Simulation summary

Calculations on triclinic ordered Ca5Ge2.25Si0.75O11(11-1) in P1, #1 with r²SCAN yield an E_surf of 0.9 J/m².
Calculations on the (10-11) surface of kagome Fe3Sn2 in R-3m with r²SCAN yield an E_surf of 1.1 J/m².
Calculations on triclinic CuNi9O10(10-3) in P-1, #2 with r²SCAN yield an E_surf of 1.1 J/m².
With r²SCAN, we obtain for hexagonal MoCoP2(11-28) in P6_3/mmc, #194 (NSP calculation) an E_surf of 2.0 J/m².
With r2SCAN+rVV10, we obtain for cubic NbBe(221) in Pm-3m, #221 an E_surf of 2.5 J/m².
With GGA-PBEsol, we obtain for orthorhombic Co5Al6(001) in Immm, #71 (NSP calculation) an E_surf of 2.3 J/m².
With r2SCAN+rVV10, we obtain for orthorhombic Rh3Te2(110) in Cmcm, #63 an E_surf of 1.0 J/m².
Calculations on the (10-14) surface of rhombohedral C60 polymer (C) in R-3m with r2SCAN+rVV10 yield an E_surf of 0.1 J/m². In experiments on C (graphite, P63/mmc), the mean surface energy is 0.11 J/m² (powder).
Calculations on tetragonal Pt4Cu3Si(112) in I4/mmm, #139 with r²SCAN yield an E_surf of 1.8 J/m².
Calculations on rhombohedral Ba2CuO2Br(10-14) in R-3m, #166 with r2SCAN+rVV10 yield an E_surf of 0.5 J/m².
Calculations on the (10-1) surface of BaSe2S in P21 with r²SCAN yield an E_surf of 0.3 J/m².
With r²SCAN, we obtain for the (011) surface of Lu2TiO5 in Ama2 an E_surf of 0.9 J/m².
With r²SCAN, we obtain for hexagonal LaMg6Zn4(11-20) in P-6m2, #187 an E_surf of 0.9 J/m².
Calculations on triclinic W11Al4(101) in P-1, #2 with r²SCAN yield an E_surf of 3.1 J/m².
Calculations on the (101) surface of MgHg2Cd2Te5 in I-4m2 with r²SCAN yield an E_surf of 0.3 J/m².
Calculations on monoclinic Cs4Cu3F10(001) in C2/m, #12 with r2SCAN+U+rVV10 yield an E_surf of 0.4 J/m².
Calculations on cubic NiIrSi(311) in F-43m, #216 (NSP calculation) with r²SCAN yield an E_surf of 2.4 J/m².
Calculations on tetragonal Fe2WO6(201) in P4_2/mnm, #136 with r²SCAN yield an E_surf of 0.9 J/m².
With r²SCAN, we obtain for monoclinic KHC5O4S2(100) in P2_1/c, #14 an E_surf of 0.2 J/m².
With r²SCAN, we obtain for monoclinic Bi5Ru2O12(11-2) in C2/m, #12 an E_surf of 0.5 J/m².
With r²SCAN, we obtain for monoclinic Y15TiO16(O2)8(20-1) in Cm, #8 an E_surf of 0.8 J/m².
With r²SCAN, we obtain for hexagonal GdNi2Al3(21-30) in P6/mmm, #191 an E_surf of 1.7 J/m².
With r²SCAN, we obtain for the (101) surface of Pt7Ge(SO4)8 in P-1 an E_surf of 0.5 J/m².
With r2SCAN+rVV10, we obtain for tetragonal ZrTi2Ga5(001) in I4/mmm, #139 an E_surf of 1.8 J/m².
With r²SCAN, we obtain for hexagonal CaGa2(10-13) in P6_3/mmc, #194 an E_surf of 1.0 J/m².
With r2SCAN+rVV10, we obtain for triclinic Ag2HgGeSeS3(100) in P1, #1 an E_surf of 0.4 J/m².
With RPBE, we obtain for tetragonal LiSn3Se4(001) in I4/mmm, #139 an E_surf of 0.1 J/m².
With r²SCAN, we obtain for monoclinic Y6As5Se(10-1) in C2/m, #12 an E_surf of 0.7 J/m².
Calculations on monoclinic K3GaS3(100) in P2_1/c, #14 with r²SCAN yield an E_surf of 0.2 J/m².
With r²SCAN, we obtain for wurtz-kesterite Li2ZnSnS4(010) an E_surf of 0.4 J/m².
With r²SCAN, we obtain for tetragonal RuNbO4(110) in I4_1md, #109 an E_surf of 1.4 J/m².
With r2SCAN+rVV10, we obtain for the (211) surface of antiperovskite Sr3PbO in Pm-3m an E_surf of 0.9 J/m².